Calculated properties

[the study of adsorption in BEEF-vdW (on RPBE's structures)] CaPt₂Sn₃ (Pn3̄m, cubic), (1 1 1) surface, slab: large: spread of the adsorption energy of O over BEEF-vdW's ensemble = 0.37 eV, spread of the adsorption energy of CO over BEEF-vdW's ensemble = 0.20 eV, spread of the adsorption energy of O less that of CO over BEEF-vdW's ensemble = 0.52 eV
[the study of adsorption in BEEF-vdW (on RPBE's structures)] TaC (P63/mmc), (10-10) surface, slab: large: spread of the adsorption energy of O over BEEF-vdW's ensemble = 0.21 eV